| Crystal | Method | Result |
|---|---|---|
| monoclinic MgWO4(010)/tetragonal Ba4As2O(101) heterojunction | r2SCAN+rVV10 with HSE06 band edges | hole barrier from MgWO4 into Ba4As2O -4.18 eV; electron barrier from Ba4As2O into MgWO4 -0.497 eV |
| P42/nmc ZrO2(001) on I-42d CuGaS2(110), fit 2 | r2SCAN+rVV10 with HSE06 band edges | hole barrier from ZrO2 into CuGaS2 -3.03 eV; electron barrier from CuGaS2 into ZrO2 0.478 eV |
| orthorhombic YCuS2(100)/hexagonal MoS2(0001) heterojunction | r2SCAN+rVV10 with HSE06 band edges | hole barrier from YCuS2 into MoS2 -0.496 eV; electron barrier from MoS2 into YCuS2 0.709 eV |
| orthorhombic CaTiO3(010)/monoclinic AlGa3N4(010) [wurtzite (11-20)] heterojunction | r2SCAN+rVV10 with HSE06 band edges | hole barrier from CaTiO3 into AlGa3N4 -0.993 eV; electron barrier from AlGa3N4 into CaTiO3 -0.799 eV |
| cubic Xe(110)/half-Heusler YNiSb(110) heterojunction | r2SCAN+rVV10 with HSE06 band edges | hole barrier from Xe into YNiSb -5.11 eV; electron barrier from YNiSb into Xe 1.46 eV |
| R-3m MgB9N(0001) on P42/mnm TiO2(101) | r2SCAN+rVV10 with HSE06 band edges | hole barrier from MgB9N into TiO2 1.98 eV; electron barrier from TiO2 into MgB9N 0.963 eV |
| I-42d AgGaSe2(101) on Cmc21 Cs2Se3(110) | r2SCAN+rVV10 with HSE06 band edges | hole barrier from AgGaSe2 into Cs2Se3 -0.559 eV; electron barrier from Cs2Se3 into AgGaSe2 -0.809 eV |
| β-Ag2MoO4(110)/fluorite CaF2(110) heterojunction | r2SCAN+rVV10 with HSE06 band edges | hole barrier from Ag2MoO4 into CaF2 2.82 eV; electron barrier from CaF2 into Ag2MoO4 -3.18 eV |
| I-42d ZnGeAs2(101) on P63/mmc MoS2(0001) | r2SCAN+rVV10 with HSE06 band edges | hole barrier from ZnGeAs2 into MoS2 0.715 eV; electron barrier from MoS2 into ZnGeAs2 0.290 eV |
| wolframite InNbO4(110)/tetragonal CuGaS2(110) heterojunction | r2SCAN+rVV10 with HSE06 band edges | hole barrier from InNbO4 into CuGaS2 -2.62 eV; electron barrier from CuGaS2 into InNbO4 0.0645 eV |
| orthorhombic SiSe2(010)/monoclinic As2Se3(010) heterojunction | r2SCAN+rVV10 with HSE06 band edges | hole barrier from SiSe2 into As2Se3 -0.661 eV; electron barrier from As2Se3 into SiSe2 0.0307 eV |
| tetragonal AlGaAs2(001) [zincblende (100)]/tetragonal ZnGa2Se4(100) heterojunction | r2SCAN+rVV10 with HSE06 band edges | hole barrier from AlGaAs2 into ZnGa2Se4 1.49 eV; electron barrier from ZnGa2Se4 into AlGaAs2 0.811 eV |